DFT results

Task: estimate the SevenNet-l3i5 (machine-learned potential) result for Ag4Sb4Se7S (R3m, No. 160).
Answer: formation energy -0.18 eV/atom